| crystal | case | functional | remark | result |
|---|---|---|---|---|
| gas-phase WCl5⁺ production via e⁻ + WCl5(NiPr2) → WCl5⁺ + NiPr2 + 2e⁻ | - | B2GP-PLYP-D3(BJ)//ωB97X-D3(BJ) | not checked against measurements | thermochemical reaction threshold ΔE(0 K) 10.77 eV |
| MoO2Cl2* on Si-terminated Mo3Si(110) precovered by N(CH3)2* at 3.7 nm⁻² | slab area 1.35 × 10⁻¹⁴ cm² per cell | rev-vdW-DF2 | this method missed its lab check on clean surfaces; the layer rearranges into a higher form than its reference, and a lower one may exist; the search may have missed a lower arrangement of the layer | adsorption energy, with more negative values meaning stronger binding -2.53 eV |
| elementary step SiHCl3* → SiHCl2* + Cl* on CoSi2(111) (Si termination) with 1,4-diisopropyl-1,4-diazabutadiene pre-adsorbed at 0.7 per nm² | 1.49 nm² cell, iPr-dad: 1,4-diisopropyl-1,4-diazabutadiene | rev-vdW-DF2 | this method missed its lab check on clean surfaces' barriers | activation energy from the adsorbed reactant 0.67 eV; reverse barrier height, E_b,rev, from products at infinite separation on the surface 1.62 eV; E_TS − E(gas-phase reactant) 0.16 eV |
| cleavage of the Si–Si bond in the Si cluster model SiH(SiH3)2-SiH3 by aqueous OH⁻ | extra explicit waters: 6, etchant: 1 M, mechanism: associative | LC-ωPBE-D3(BJ)/SMD//B3LYP-D4 | this method missed its lab check | ΔG‡ at 25 °C (maximum rise in G from the reactants or any prior minimum) 77.3 kJ mol⁻¹; log10(k_Eyring/s⁻¹) per bond at 25 °C with 1 mol/L etchant -0.8 |
| AlN(10-10) with NH2 and H coadsorbed on all surface Al and N sites, respectively (one per site) | reaction N-AlMeCl* + H → N-AlMe* + HCl (ligand's removal by a hydrogen atom; following N-H* + AlMe2Cl → N-AlMeCl* + CH4; the grafted Al is bonded to one N and one NH2 of the surface), simulation box cross-sectional area: 0.93 nm2 | HSE06-D3(BJ)//r2SCAN+rVV10 | - | calculated thin-slab band gap including surface states before the reaction 4.93 eV; position of the slab's highest filled level on the vacuum scale prior to the reaction step -6.43 eV; E_LUMO of the slab vs. vacuum (before the step) -1.50 eV; calculated thin-slab band gap with surface states for the product surface after any gaseous product has desorbed 1.90 eV; position of the slab's highest filled level on the vacuum scale following the reaction and release of any volatile product -3.51 eV; energy of the slab's lowest unoccupied state relative to the vacuum level after reaction and removal of any gas-phase product -1.61 eV |
| HI* → H* + I* on CH2CHCH2-precovered Ru(0001) (2.9 CH2CHCH2/nm²) | slab area 1.02 × 10⁻¹⁴ cm² per cell | harmonic transition-state theory on RPBE//rev-vdW-DF2 | any barrier to entering the layer is left out | log10 of the reactive sticking coefficient at 300 °C, neglecting site blocking by the layer -4.3 |
| 4H-silicon carbide | Sc incorporated on the Si sublattice paired with vanadium incorporated on the Si sublattice, 4H polytype, charge +1, spin 1/2, on the quasi-cubic site of Si and the quasi-cubic site of Si, about C1 symmetry, nucleus: V with 4 C at 1.83 to 1.93 Å, part of the defect, 5.13 Å from the atom with the most spin | r2SCAN on HSE06 geometries | - | local spin population from Voronoi analysis -0.006 electrons |
| diamond (110) (H-terminated apart from the reacting site) | reaction H(g) + CH3* → CH4(g) (abstraction by a radical) at a surface C atom, H on an adjacent C, 1.07 nm² surface cell | rev-vdW-DF2//r2SCAN+rVV10 | r2SCAN+rVV10 missed its lab check on barriers | E_a (relative to the adsorbed state) 0.71 eV; transition state energy with respect to the isolated reactants 0.68 eV; barrier for the back reaction of the adsorbed products 2.74 eV; overall energy barrier including desorption (largest rise from any state to a later one) 0.71 eV |